According to transition-state theory on HSE06-D3(BJ)//r2SCAN+rVV10, AlCl3 adsorbed on amorphous SiO₂ with 4.1×10¹⁴ OH/cm² (1.45 nm² supercell, gas pressure 10 Pa) (remark: not checked against measurements; one patch of a glass that a learned potential made; the reference surface relaxed to a lower form; the slab has a lower form) has a log10 θ_mol,eq (fractional, non-reactive) at 250 °C of 0.0.
According to transition-state theory on rev-vdW-DF2//r2SCAN+rVV10, TiCl4 adsorbed on a full inhibitor layer of acetic acid (bound by AcOH + NH2* → C2H3O2* + NH3; 4.3 per nm²) on a-Si₃N₄ with 4.3 NH₂/nm² and 4.3 NH/nm² (1.16 nm² supercell, gas pressure 10 Pa) (remark: not checked against measurements; one patch of a glass that a learned potential made; the slab has a lower form; with estimated vibrations) has a log10 θ_mol,eq (fractional, non-reactive) at 250 °C of -5.6.